| Compound | Space group | Method | Result |
|---|---|---|---|
| Al2In2O8Si | C2/m | PBE | average distance d_avg from In to the 4 nearest atoms 2.056 Å |
| In2Ga4P3As3 | Cm | PBEsol | average distance d_avg from In to the 4 nearest atoms 2.558 Å; average distance d_avg from Ga to the 4 nearest atoms 2.421 Å |
| Al2As2GaIn2P3 | Pm | PBEsol | average distance d_avg from In to the 4 nearest atoms 2.554 Å; average distance d_avg from Al to the 4 nearest atoms 2.411 Å |
| strontium aluminum indium sulfide Sr2AlIn3S8 | Pm | PBE | average distance d_avg from In to the 4 nearest atoms 2.507 Å; average distance d_avg from Al to the 4 nearest atoms 2.299 Å |
| aluminum indium gallium arsenide Al3In5Ga2As10 | Pm | PBEsol | average distance d_avg from In to the 4 nearest atoms 2.612 Å; average distance d_avg from Al to the 4 nearest atoms 2.470 Å |
| Ga3InSSeTe2 | Cm | r2SCAN+D3(BJ) | average distance d_avg from In to the 4 nearest atoms 2.715 Å; average distance d_avg from Ga to the 4 nearest atoms 2.522 Å |
| AlIn5Ga2Te3Se5 | Pm | r2SCAN+D3(BJ) | average distance d_avg from In to the 4 nearest atoms 2.707 Å; average distance d_avg from Al to the 4 nearest atoms 2.611 Å |
| Ga2In6Se5Te3 | Pm | r2SCAN+D3(BJ) | average distance d_avg from In to the 4 nearest atoms 2.722 Å |
| InGa5P3As3 | Cm | PBEsol | average distance d_avg from In to the 4 nearest atoms 2.527 Å; average distance d_avg from Ga to the 4 nearest atoms 2.417 Å |
| indium aluminum antimonide In3AlSb4 | Cm | PBE | average distance d_avg from In to the 4 nearest atoms 2.862 Å |
| In5GaAs2P4 | P1 | PBEsol | average distance d_avg from In to the 4 nearest atoms 2.574 Å |
| AlAs3GaIn3P2 | Cm | r2SCAN | average distance d_avg from In to the 4 nearest atoms 2.596 Å; average distance d_avg from Ga to the 4 nearest atoms 2.436 Å |
| aluminum indium gallium antimonide AlInGa2Sb4 | Pm | PBE | average distance d_avg from In to the 4 nearest atoms 2.843 Å; average distance d_avg from Al to the 4 nearest atoms 2.711 Å |
| aluminum indium gallium arsenide Al2In2GaAs5 | Pm | PBEsol | average distance d_avg from In to the 4 nearest atoms 2.609 Å; average distance d_avg from Al to the 4 nearest atoms 2.467 Å |
| Al2Ga5InP6Sb2 | Pm | PBEsol | average distance d_avg from In to the 4 nearest atoms 2.635 Å; average distance d_avg from Ga to the 4 nearest atoms 2.451 Å |
| Al5As2InP4 | Cm | PBEsol | average distance d_avg from In to the 4 nearest atoms 2.525 Å; average distance d_avg from Al to the 4 nearest atoms 2.411 Å |
| Ga4In2S3Se3 | Cm | r2SCAN+D3(BJ) | average distance d_avg from In to the 4 nearest atoms 2.569 Å |
| AlAsIn3P2Sb | Cm | PBEsol | average distance d_avg from In to the 4 nearest atoms 2.633 Å; average distance d_avg from Al to the 4 nearest atoms 2.493 Å |
| indium gallium arsenide In3Ga5As8 | Cm | r2SCAN | average distance d_avg from In to the 4 nearest atoms 2.617 Å |
| In3AlO6 | Cm | PBE | average distance d_avg from In to the 4 nearest atoms 2.112 Å |
| gallium indium phosphide GaInP2 | Pm | PBEsol | average distance d_avg from In to the 4 nearest atoms 2.518 Å |
| In3AlP2As2 | Pm | PBE | average distance d_avg from In to the 4 nearest atoms 2.612 Å |
| AlGa2In3P2Sb4 | C2 | r2SCAN | average distance d_avg from In to the 4 nearest atoms 2.699 Å; average distance d_avg from Al to the 4 nearest atoms 2.544 Å |
| ScInGaAlN4 | Pm | PBE | average distance d_avg from In to the 4 nearest atoms 2.170 Å; average distance d_avg from Sc to the 4 nearest atoms 2.096 Å |